First-principles data

- θ-TaN [P-6m2]: HSE12 D(E) averaged from about 0.4 eV below to about 0.4 eV above E<sub>F</sub> 0.021 states/eV per atom
- hexagonal Mo<sub>2</sub>Rh<sub>3</sub>Co<sub>3</sub> [P-6m2, No. 187], Cu<sub>Co</sub> defect, sublattice concentration 1/9: r2SCAN meta-GGA D(E) averaged from about 0.4 eV below to about 0.4 eV above E<sub>F</sub> 0.690 states/eV per atom, electron spin polarization in an energy window around E<sub>F</sub> 0.63 %, total spin magnetic moment of the cell 10.26 μ_B, highest spin magnetic moment among all atomic sites 1.606 μ_B
- orthorhombic ZrRu [Cmcm, No. 63]: r2SCAN meta-GGA D(E) averaged from about 0.4 eV below to about 0.4 eV above E<sub>F</sub> 0.554 states/eV per atom
- rhombohedral Ti<sub>13</sub>Mo<sub>13</sub>Si<sub>2</sub>C<sub>24</sub> [R3, No. 146], dopants close together: r²SCAN+SOC (remark: doubtful: the cells may differ in a second way, such as a distortion that only some of them made, so their differences needn't come from the stated change) D(E) averaged from about 0.4 eV below to about 0.4 eV above E<sub>F</sub> 0.116 states/eV per atom
- WMn4Al [F-43m]: DFT-LDA D(E) averaged from about 0.4 eV below to about 0.4 eV above E<sub>F</sub> 1.296 states/eV per atom, highest spin magnetic moment among all atomic sites 0.000 μ_B
- rhombohedral La<sub>4</sub>AuAg<sub>2</sub>In [R-3m, No. 166], Tl<sub>In</sub> defect, sublattice concentration 1/4: r2SCAN meta-GGA D(E) averaged from about 0.4 eV below to about 0.4 eV above E<sub>F</sub> 0.868 states/eV per atom
- tetragonal TiPd<sub>2</sub> [I4/mmm, No. 139]: DFT (PBEsol) D(E) averaged from about 0.4 eV below to about 0.4 eV above E<sub>F</sub> 0.648 states/eV per atom
- cubic Ti<sub>4</sub>Fe<sub>4</sub>Co<sub>3</sub>IrIn<sub>4</sub> [P-43m, No. 215]: OFR2 D(E) averaged from about 0.4 eV below to about 0.4 eV above E<sub>F</sub> 0.473 states/eV per atom
- hexagonal Mo<sub>4</sub>Co<sub>3</sub> [P6/mmm, No. 191]: HSE03 D(E) averaged from about 0.4 eV below to about 0.4 eV above E<sub>F</sub> 0.710 states/eV per atom, isotropic shear modulus μ (Hill approximation) 101.8 GPa, E<sub>Hill</sub> 273.6 GPa, elastic stiffness coefficient c<sub>11</sub> 412.9 GPa, elastic stiffness coefficient c<sub>12</sub> 307.8 GPa, elastic stiffness coefficient c<sub>13</sub> 144.0 GPa
- triclinic Sn<sub>3</sub>Ge<sub>4</sub> [P-1, No. 2], V<sub>Sn</sub> (q = 0) defect (site 3 of 3), cell size N<sub>atoms</sub> = 28: DFT (PBEsol) D(E) averaged from about 0.4 eV below to about 0.4 eV above E<sub>F</sub> 0.271 states/eV per atom
- YAsTe [P4/nmm], neutral As-on-Te antisite, 48-atom cell: r2SCAN meta-GGA (remark: doubtful: the cells may differ in a second way, such as a distortion that only some of them made, so their differences needn't come from the stated change) D(E) averaged from about 0.4 eV below to about 0.4 eV above E<sub>F</sub> 0.283 states/eV per atom
- tetragonal Hf<sub>3</sub>Au<sub>5</sub> [P4/mmm, No. 123], V<sub>Au</sub> (q = 0) defect (site 3 of 3), cell size N<sub>atoms</sub> = 32: AM05 D(E) averaged from about 0.4 eV below to about 0.4 eV above E<sub>F</sub> 0.563 states/eV per atom
- tetragonal YPd<sub>6</sub>Al [P4/mmm, No. 123], V<sub>Y</sub> (q = 0) defect, cell size N<sub>atoms</sub> = 32: HSE06 hybrid DFT D(E) averaged from about 0.4 eV below to about 0.4 eV above E<sub>F</sub> 0.515 states/eV per atom
- A15 Mo3Si [Pm-3n], Re substituting for Si, 1 in 8: r²SCAN+SOC D(E) averaged from about 0.4 eV below to about 0.4 eV above E<sub>F</sub> 0.569 states/eV per atom
- hexagonal CaAu<sub>3</sub>Zn<sub>3</sub> [P6<sub>3</sub>/m, No. 176]: r2SCAN meta-GGA (remark: doubtful) D(E) averaged from about 0.4 eV below to about 0.4 eV above E<sub>F</sub> 0.244 states/eV per atom
- gersdorffite (NiAsS) [P2<sub>1</sub>3, No. 198], Ni<sub>As</sub> (q = 0) defect, cell size N<sub>atoms</sub> = 24: HSE06 hybrid DFT D(E) averaged from about 0.4 eV below to about 0.4 eV above E<sub>F</sub> 0.147 states/eV per atom, electron spin polarization in an energy window around E<sub>F</sub> 39.42 %, total spin magnetic moment of the cell 9 μ_B, highest spin magnetic moment among all atomic sites 1.169 μ_B
- hexagonal Mo<sub>5</sub>Ge<sub>3</sub>C [P6<sub>3</sub>/mcm, No. 193]: vdW-DF3-opt1 D(E) averaged from about 0.4 eV below to about 0.4 eV above E<sub>F</sub> 0.746 states/eV per atom
- rhombohedral ordered Cs<sub>0.25</sub>K<sub>0.75</sub>HfTe<sub>2</sub> [R3m, No. 160]: HSE06 hybrid DFT D(E) averaged from about 0.4 eV below to about 0.4 eV above E<sub>F</sub> 0.395 states/eV per atom, ΔH<sub>mix</sub> relative to KHfTe<sub>2</sub> (R3m) and CsHfTe<sub>2</sub> (R3m) 8.153 meV/atom
- trigonal HfNb<sub>3</sub>V<sub>2</sub>N<sub>6</sub> [P3m1, No. 156], Ti<sub>Hf</sub> defect, sublattice concentration 1/4: HSE06 hybrid DFT D(E) averaged from about 0.4 eV below to about 0.4 eV above E<sub>F</sub> 0.203 states/eV per atom
- orthorhombic Pt<sub>3</sub>Ni<sub>2</sub>CuAl<sub>6</sub> [Cmmm, No. 65]: vdW-DF3-opt1 D(E) averaged from about 0.4 eV below to about 0.4 eV above E<sub>F</sub> 0.349 states/eV per atom
- tetragonal Fe<sub>3</sub>Pt<sub>2</sub>Ni<sub>7</sub> [P-4m2, No. 115]: DFT (PBEsol) D(E) averaged from about 0.4 eV below to about 0.4 eV above E<sub>F</sub> 0.945 states/eV per atom, electron spin polarization in an energy window around E<sub>F</sub> -57.86 %, isotropic shear modulus μ (Hill approximation) 105.7 GPa, E<sub>Hill</sub> 275.4 GPa, elastic stiffness coefficient c<sub>11</sub> 324.4 GPa, elastic stiffness coefficient c<sub>12</sub> 187.2 GPa
- NbNiTe5 [P21/m], Zn substituting for Ni, 1 in 4: DFT (PBEsol) D(E) averaged from about 0.4 eV below to about 0.4 eV above E<sub>F</sub> 0.349 states/eV per atom
- Cr3Si-type Nb<sub>3</sub>Pt, Pb<sub>Nb</sub> defect, 8.33% Pb substitution: HSE06 hybrid DFT D(E) averaged from about 0.4 eV below to about 0.4 eV above E<sub>F</sub> 0.650 states/eV per atom
- orthorhombic LiIrSn<sub>4</sub> [Fmmm, No. 69], Au<sub>Li</sub> defect, sublattice concentration 1/4: r²SCAN+SOC D(E) averaged from about 0.4 eV below to about 0.4 eV above E<sub>F</sub> 0.232 states/eV per atom
- tetragonal La<sub>2</sub>Pt<sub>4</sub>AuSn<sub>3</sub> [P-4m2, No. 115], H<sub>i</sub> (q = 0) defect, cell size N<sub>atoms</sub> = 30: HISS D(E) averaged from about 0.4 eV below to about 0.4 eV above E<sub>F</sub> 0.441 states/eV per atom
- orthorhombic Ta<sub>4</sub>V<sub>2</sub>MnCo<sub>5</sub> [Amm2, No. 38]: DFT (PBEsol) D(E) averaged from about 0.4 eV below to about 0.4 eV above E<sub>F</sub> 1.183 states/eV per atom, electron spin polarization in an energy window around E<sub>F</sub> -1.93 %, highest spin magnetic moment among all atomic sites 1.159 μ_B, ΔH<sub>mix</sub> relative to Ta<sub>2</sub>VMn<sub>3</sub> (P63/mmc) and Ta<sub>2</sub>VCo<sub>3</sub> (P63/mmc) 8.132 meV/atom
- SrRuO3 [I4/mcm], Ge substituting for O (6-fold site), 1 in 24: DFT (PBEsol) D(E) averaged from about 0.4 eV below to about 0.4 eV above E<sub>F</sub> 0.531 states/eV per atom, electron spin polarization in an energy window around E<sub>F</sub> -14.30 %, total spin magnetic moment of the cell 12.53 μ_B, highest spin magnetic moment among all atomic sites 1.087 μ_B
- rhombohedral HfZn<sub>3</sub>Ga<sub>3</sub> [R-3m, No. 166], Cd<sub>Ga</sub> defect, sublattice concentration 1/12: DFT (PBEsol) D(E) averaged from about 0.4 eV below to about 0.4 eV above E<sub>F</sub> 0.337 states/eV per atom
- cubic Sr<sub>4</sub>Sb<sub>3</sub> [I-43d, No. 220], Sb<sub>Sr</sub> (q = 0) defect, cell size N<sub>atoms</sub> = 28: PBEsol+D3(BJ) D(E) averaged from about 0.4 eV below to about 0.4 eV above E<sub>F</sub> 0.607 states/eV per atom
- Y6SbP2Se3 [P-1], S substituting for P, 1 in 6: optB88-vdW D(E) averaged from about 0.4 eV below to about 0.4 eV above E<sub>F</sub> 0.350 states/eV per atom
- cubic IrPdSi [F-43m, No. 216]: r2SCAN meta-GGA D(E) averaged from about 0.4 eV below to about 0.4 eV above E<sub>F</sub> 0.361 states/eV per atom
- triclinic W<sub>2</sub>Mo<sub>13</sub> [P-1, No. 2], V<sub>Mo</sub> (q = 0) defect (site 5 of 7), cell size N<sub>atoms</sub> = 30: r2SCAN meta-GGA D(E) averaged from about 0.4 eV below to about 0.4 eV above E<sub>F</sub> 0.602 states/eV per atom